Within PET-OMat-S (machine-learned potential), Sc4InGaN6 [P2/m] is found to have a compression modulus of 188 GPa.
Within GFN1-xTB (tight binding), ordered GaP0.8Sb0.2 [Cm, monoclinic] is found to have a compression modulus of 66 GPa.